Calculated properties

tetragonal Pb3GeTe4 in P4/mmm
functional: DFT-r2SCAN
unit-cell parameter a: 4.535 Å
length of lattice vector c: 12.84 Å
mass density: 7.574 g/cc
mean nearest-neighbour distance: 3.135 Å

monoclinic Ag3Cu5O4 in Cm, +0.8% uniaxial deformation along [001]
functional: DFT-PBEsol
unit-cell parameter a: 6.254 Å
cell length b: 5.957 Å
length of lattice vector c: 9.244 Å
mass density: 6.923 g/cc
mean nearest-neighbour distance: 1.886 Å
distance from oxygen to the closest atom in its first coordination shell: 1.801 Å

orthorhombic Eu2PtCu2Si5 in Ibam
functional: PBE+U
unit-cell parameter a: 10.09 Å
cell length b: 11.67 Å
length of lattice vector c: 5.930 Å

monoclinic Ti4Ni4GeSi3 in Pm
functional: DFT-PBEsol
unit-cell parameter a: 6.115 Å
cell length b: 3.643 Å
length of lattice vector c: 6.985 Å
mass density: 6.222 g/cc
mean nearest-neighbour distance: 2.385 Å
β (conventional cell): 90.26 deg

CoWP in Pnma
functional: DFT-PBEsol
unit-cell parameter a: 5.738 Å
cell length b: 3.711 Å
length of lattice vector c: 6.684 Å
mass density: 12.78 g/cc
mean nearest-neighbour distance: 2.236 Å
distance from cobalt to the closest atom in its first coordination shell: 2.169 Å

8H-SiC in P63mc, -4.5% uniaxial strain along [0001]
functional: DFT-r2SCAN
unit-cell parameter a: 3.093 Å
length of lattice vector c: 19.23 Å
mass density: 3.343 g/cc
mean nearest-neighbour distance: 1.834 Å
distance from carbon to the closest atom in its first coordination shell: 1.832 Å
d_max from C to its first coordination shell: 1.877 Å
experimental value: unstrained SiC (2H wurtzite, P63mc): density 3.2 g/cm³ (single crystal, X-ray density, X-ray diffraction); unstrained SiC (8H, P63mc): a = 3.078, c = 20.108 Å

monoclinic PdZnP4 in Pc
functional: DFT-PBEsol
unit-cell parameter a: 5.945 Å
cell length b: 4.849 Å
length of lattice vector c: 7.573 Å
mass density: 4.885 g/cc
mean nearest-neighbour distance: 2.254 Å
β (conventional cell): 112.9 deg

tetragonal MgLaYO4 in I4mm
functional: DFT-r2SCAN
unit-cell parameter a: 3.828 Å
length of lattice vector c: 12.17 Å
mass density: 5.884 g/cc
mean nearest-neighbour distance: 2.072 Å

orthorhombic LaPtInSi2 in Pmm2, +2% uniaxial deformation along [100]
functional: DFT-PBE
unit-cell parameter a: 4.462 Å
cell length b: 4.494 Å
length of lattice vector c: 10.33 Å
mass density: 8.097 g/cc
mean nearest-neighbour distance: 2.673 Å
distance from silicon to the closest atom in its first coordination shell: 2.430 Å

orthorhombic Fe7NiB4 in Amm2, 5 GPa
functional: DFT-PBE
unit-cell parameter a: 4.191 Å
cell length b: 7.079 Å
length of lattice vector c: 7.117 Å
mass density: 7.752 g/cc
mean nearest-neighbour distance: 2.108 Å
distance from iron to the closest atom in its first coordination shell: 2.130 Å

trigonal Ti3NbAl2C2 in P3m1
functional: DFT (LDA)
unit-cell parameter a: 3.021 Å
length of lattice vector c: 13.61 Å
mass density: 4.854 g/cc
mean nearest-neighbour distance: 2.276 Å

orthorhombic As4S3Te3 in Immm, 2 GPa
functional: DFT (LDA)
unit-cell parameter a: 4.069 Å
cell length b: 5.558 Å
length of lattice vector c: 18.78 Å
mass density: 6.088 g/cc
mean nearest-neighbour distance: 2.682 Å
average distance from the As site to its first coordination shell: 2.724 Å

trigonal HfZr3CN3 in P3m1
functional: DFT-r2SCAN
unit-cell parameter a: 3.197 Å
length of lattice vector c: 11.02 Å
mass density: 8.620 g/cc
mean nearest-neighbour distance: 2.279 Å
distance from zirconium to the closest atom in its first coordination shell: 2.280 Å
d_max from Zr to its first coordination shell: 2.363 Å

zinc-blende ZnS in F-43m, at 3 GPa
functional: DFT-PBE
unit-cell parameter a: 5.376 Å
mass density: 4.165 g/cc
mean nearest-neighbour distance: 2.328 Å
experimental value: ZnS (cubic, F-43m) at ambient pressure: a = 5.41 Å (300 K); ZnS (β, F-43m) at ambient pressure: density 4.09 g/cm³ (300 K)

antifluorite Mg2Sn in Fm-3m, 1.5 GPa
functional: DFT-r2SCAN
unit-cell parameter a: 6.683 Å
mass density: 3.723 g/cc
mean nearest-neighbour distance: 2.894 Å
distance from magnesium to the closest atom in its first coordination shell: 2.894 Å
d_max from Mg to its first coordination shell: 2.894 Å
volume change: -2.963 %
experimental value: Mg2Sn (Fm-3m) at ambient pressure: density 3.591 g/cm³; Mg2Sn (fluorite type (C1), Fm-3m) at ambient pressure: a = 6.777 Å

CoBr2, sheet
functional: DFT-PBEsol
unit-cell parameter a: 3.622 Å
mean nearest-neighbour distance: 2.533 Å
vertical distance between the top and bottom atoms: 2.858 Å
distance from cobalt to the closest atom in its first coordination shell: 2.533 Å
d_max from Co to its first coordination shell: 2.533 Å

tetragonal Ba3ZrHf2O9 in P4/mmm
functional: DFT-PBEsol
unit-cell parameter a: 4.165 Å
length of lattice vector c: 12.50 Å
mass density: 7.692 g/cc
mean nearest-neighbour distance: 2.253 Å

tetragonal Sc2InAlN4 in P4/mmm, -0.5% uniaxial deformation along [001]
functional: DFT-PBEsol
unit-cell parameter a: 3.148 Å
length of lattice vector c: 8.851 Å
mass density: 5.449 g/cc
mean nearest-neighbour distance: 2.100 Å
distance from indium to the closest atom in its first coordination shell: 2.226 Å
d_max from In to its first coordination shell: 2.406 Å

rhombohedral InGa3P4 in R3m
functional: DFT-PBE
unit-cell parameter a: 3.971 Å
length of lattice vector c: 39.04 Å
mass density: 4.185 g/cc
mean nearest-neighbour distance: 2.401 Å
distance from phosphorus to the closest atom in its first coordination shell: 2.373 Å
d_max from P to its first coordination shell: 2.570 Å

VSi in Amm2
functional: DFT-PBE
unit-cell parameter a: 3.884 Å
cell length b: 2.990 Å
length of lattice vector c: 4.549 Å
mass density: 4.967 g/cc
mean nearest-neighbour distance: 2.531 Å
distance from silicon to the closest atom in its first coordination shell: 2.531 Å

orthorhombic Hf5Zr5Pt6 in Amm2, (001) biaxial strain, ε = +0.5%
functional: DFT-r2SCAN
unit-cell parameter a: 5.361 Å
cell length b: 14.32 Å
length of lattice vector c: 8.162 Å
mass density: 13.36 g/cc
mean nearest-neighbour distance: 2.771 Å
distance from zirconium to the closest atom in its first coordination shell: 2.678 Å

monoclinic In3GaTe2Se2 in Cm
functional: PBE+D3(BJ)
unit-cell parameter a: 17.26 Å
cell length b: 4.099 Å
length of lattice vector c: 7.113 Å
mass density: 5.533 g/cc
mean nearest-neighbour distance: 2.652 Å
β (conventional cell): 99.36 deg

Ir2NiCuAl8 in C222
functional: DFT-PBEsol
unit-cell parameter a: 5.036 Å
cell length b: 8.435 Å
length of lattice vector c: 8.440 Å
mass density: 6.692 g/cc
mean nearest-neighbour distance: 2.526 Å

tetragonal Cu6InSn in P4/mmm, (001) biaxial strain, ε = +0.5%
functional: DFT-PBE
unit-cell parameter a: 3.889 Å
length of lattice vector c: 7.725 Å
mass density: 8.739 g/cc
mean nearest-neighbour distance: 2.739 Å
distance from tin to the closest atom in its first coordination shell: 2.738 Å
d_max from Sn to its first coordination shell: 2.750 Å

PbRu2SnO6 in P4/mmm, at 2 GPa
functional: DFT (LDA)
unit-cell parameter a: 3.880 Å
length of lattice vector c: 7.708 Å
mass density: 8.931 g/cc
mean nearest-neighbour distance: 2.090 Å
distance from lead to the closest atom in its first coordination shell: 2.743 Å
d_max from Pb to its first coordination shell: 2.781 Å

chalcopyrite AgGaS2 in I-42d, +2% biaxial strain in the (001) plane
functional: DFT (LDA)
unit-cell parameter a: 5.702 Å
length of lattice vector c: 10.19 Å
mass density: 4.849 g/cc
mean nearest-neighbour distance: 2.340 Å
distance from gallium to the closest atom in its first coordination shell: 2.292 Å
d_max from Ga to its first coordination shell: 2.292 Å
experimental value: unstrained AgGaS2 (I-42d): a = 5.757 Å; unstrained AgGaS2 (chalcopyrite, I-42d): density 4.7 g/cm³ (298 K)

Al3O4 in Imma
functional: DFT-PBE
unit-cell parameter a: 5.570 Å
cell length b: 6.092 Å
length of lattice vector c: 8.128 Å
mass density: 3.491 g/cc
mean nearest-neighbour distance: 1.925 Å

monoclinic ScGa2AlO6 in Cm, (001) biaxial strain, ε = +3%
functional: DFT (LDA)
unit-cell parameter a: 12.58 Å
cell length b: 3.126 Å
length of lattice vector c: 5.708 Å
mass density: 4.688 g/cc
mean nearest-neighbour distance: 1.865 Å
distance from aluminum to the closest atom in its first coordination shell: 1.910 Å

hexagonal Hf9W3CrAs in P63/mmc
functional: DFT-PBE
unit-cell parameter a: 8.653 Å
length of lattice vector c: 8.623 Å

rock-salt NbC in Fm-3m
functional: DFT-PBEsol
unit-cell parameter a: 4.448 Å
mass density: 7.921 g/cc
mean nearest-neighbour distance: 2.224 Å
experimental value: a = 4.461 Å (γ, fcc (rock-salt)), density 7.6 g/cm³ (rock-salt)

orthorhombic Ba2ZrTiO6 in Pmm2, -0.75% uniaxial deformation along [001]
functional: DFT-r2SCAN
unit-cell parameter a: 4.123 Å
cell length b: 8.156 Å
length of lattice vector c: 4.144 Å
mass density: 6.074 g/cc
mean nearest-neighbour distance: 2.146 Å
distance from barium to the closest atom in its first coordination shell: 2.817 Å

rhombohedral Hf2Nb3N5 in R-3m, 5 GPa
functional: DFT-r2SCAN
unit-cell parameter a: 3.137 Å
length of lattice vector c: 38.42 Å
mass density: 10.74 g/cc
mean nearest-neighbour distance: 2.208 Å
distance from niobium to the closest atom in its first coordination shell: 2.204 Å
d_max from Nb to its first coordination shell: 2.246 Å